Simulation summary

formula	symmetry	theory	remark	formation energy from the elements [eV/atom]	experiment
tetragonal lithium lead arsenide (LiPbAs)	P4/nmm, tetragonal	PET-OMAD-S+D3(BJ) (machine-learned potential)	-	-0.4	-
monoclinic ordered RbHgTe0.5Se0.5	C2/m, monoclinic	PET-MAD-S 1.6 (machine-learned potential)	-	-0.7	-
trigonal K4SeSO6	P3m1, trigonal	LDA	doubtful: it includes the strain energy of another functional's geometry	-1.9	-
tetragonal thallium tin telluride (Tl2SnTe)	I-42d, tetragonal	PBEsol+D3	-	0.1	-
tetragonal AgGaSiSe4	I-4, tetragonal	WC	-	-0.4	-
tetragonal CaWSe2O2	I41, tetragonal	r²SCAN	-	-1.6	-
LuTiNO2	I212121	r²SCAN	-	-3.0	-
MgZrAg	P63/mmc	PET-MAD-S 1.6 (machine-learned potential)	-	-0.1	-
hexagonal SrAgSn intermetallic	P63/mmc, hexagonal	r2SCAN+SOC	doubtful: it relaxed to a cell whose proportions differ from the given one's by over 8%	-0.5	-
trigonal ZrPtSSe3	P3m1, trigonal	HSE06+D3(BJ)	-	-1.1	-
SnPt2S6	C2/m	r2SCAN+D3(BJ)	-	-0.6	-
rhombohedral ordered PbSnSe0.5Te1.5	R-3m, rhombohedral	MACE-MPA-0 (machine-learned potential)	-	-0.4	-
tetragonal NaLiSeO4	I-4, tetragonal	HSE06	-	-1.5	-
orthorhombic ordered Ba0.5Ca2.5SiO	Imm2, orthorhombic	GGA-PBEsol	-	-1.5	-
HfSi5C6	R3	r²SCAN	-	-0.3	-
cubic cesium rubidium phosphide (CsRb2P)	Fm-3m, cubic	PET-OMat-S (machine-learned potential)	-	-0.1	-
Sr2SiO4	I4/mmm	GGA-PBEsol	-	-3.0	Sr2SiO4 (phase not stated): formation enthalpy -2304.5 kJ/mol (298 K)
cubic Ni3PtAl8 intermetallic	Pm-3m, cubic	SevenNet-0 (machine-learned potential)	-	-0.6	-
monoclinic CdHg2In3Sb3S3	Cm, monoclinic	r²SCAN	-	-0.3	-
tetragonal LaSc2In2Ga intermetallic	I4/mmm, tetragonal	r²SCAN	-	-0.6	-
tetragonal lanthanum silver gallium sulfide (LaAg2GaS4)	I-4, tetragonal	MACE-MPA-0 (machine-learned potential)	-	-0.8	-
tetragonal strontium gold germanide (SrAuGe3)	I4mm, tetragonal	PET-OMAD-S (machine-learned potential)	-	-0.5	-
rhombohedral Zn3InAlSe5S	R3, rhombohedral	optB88-vdW	-	-0.8	-
tetragonal potassium cadmium oxide (K2CdO2)	I4/mmm, tetragonal	TM	-	-1.1	-
trigonal ordered In0.375Ga0.625P	P3m1, trigonal	r2SCAN+D3(BJ)	-	-0.4	-
Mo2SSe3	P-3m1	r2SCAN+rVV10	-	-0.6	-
FeB-type HfSi	-	PET-MAD-S 1.6 (machine-learned potential)	-	-0.9	formation enthalpy -34 kcal/mol (298 K, listed as formation energy)
orthorhombic Ti2WGe2Si4	C222, orthorhombic	BEEF-vdW	-	-0.4	-
Ru2O3	R-3c	SCAN+rVV10	-	-1.0	-
orthorhombic Zn6SeTe5	Pmm2, orthorhombic	PET-MAD-S 1.6 (machine-learned potential)	-	-0.6	-
orthorhombic Rb2LiBi intermetallic	Cmcm, orthorhombic	HSE06	-	-0.5	-
rhombohedral sodium aluminum bismuth oxide (NaAl2BiO6)	R3, rhombohedral	WC	doubtful: it includes the strain energy of another functional's geometry	-2.1	-